Compound & Symmetry & Functional & Remark & Result \\
\hline
FeHMgO$_3$ & P3m1, #156 & r2SCAN+rVV10 & - & maximum on-site magnetic moment 3.47 μB; μ$_{0M}$ 0.00 T; energy change from FM to the most stable non-FM ordering -250.1 meV per magnetic atom \\
Mo$_3$S$_4$ & P6$_3$/m, #176 & r2SCAN & - & maximum on-site magnetic moment 0.31 μB; μ$_{0M}$ 0.10 T; absolute spin polarisation at the Fermi level 48 %; energy change from FM to the most stable non-FM ordering 8 meV per magnetic atom \\
As$_4$Li$_3$Mn$_4$ & P$\bar{4}$2m, #111 & r2SCAN & - & maximum on-site magnetic moment 4.11 μB; μ$_{0M}$ 0.50 T; absolute spin polarisation at the Fermi level 100 %; energy change from FM to the most stable non-FM ordering -254.5 meV per magnetic atom \\
Ba$_2$CuO$_4$Pd & P$\bar{1}$, #2 & r2SCAN & - & maximum on-site magnetic moment 0.48 μB; μ$_{0M}$ 0.00 T; energy change from FM to the most stable non-FM ordering -78 meV per magnetic atom \\
CoH$_6$MnRb & Imma, #74 & r2SCAN & - & maximum on-site magnetic moment 3.40 μB; μ$_{0M}$ 0.66 T; absolute spin polarisation at the Fermi level 100 %; energy change from FM to the most stable non-FM ordering 27 meV per magnetic atom \\
Cu$_2$Ge$_2$O$_7$ & C2/m, #12 & r2SCAN & - & maximum on-site magnetic moment 0.94 μB; μ$_{0M}$ 0.00 T \\
CuF$_6$MgNa$_2$ & P2$_1$/c, #14 & r2SCAN & the magnetic order is undecided & maximum on-site magnetic moment 0.79 μB; μ$_{0M}$ 0.10 T; energy change from FM to the most stable non-FM ordering 0.0 meV per magnetic atom \\
Ni$_3$Cm$_4$O$_9$ & C2/m, #12 & r2SCAN & - & maximum on-site magnetic moment 6.34 μB; μ$_{0M}$ 0.00 T; energy change from FM to the most stable non-FM ordering -38 meV per magnetic atom \\